TiN(111), with a full layer of F in the places of the next N, surface F atom (bonded to 3 Ti; level with the surface's top heavy atom; one of 12 alike) by r2SCAN on r2SCAN+rVV10 geometries (remark: an idealized termination) → ground-state QTAIM charge of F -0.79 e, Bader atomic charge q(F) in the core-hole final state, hole charge counted -0.06 e
bare Co(0001), F atom (bonded to 3 Co of the surface; one of 2 alike) of reacted SF6 (split into F4S (on Co) and 2 × F (on Co)), coverage 1.19 per nm² by r2SCAN on r2SCAN+rVV10 geometries (remark: other products may be lower) → ground-state QTAIM charge of F -0.72 e, Bader atomic charge q(F) in the core-hole final state, hole charge counted -0.07 e, increase in the adsorbate's Bader electron population with the core hole (an overestimate of the charge transfer) 0.40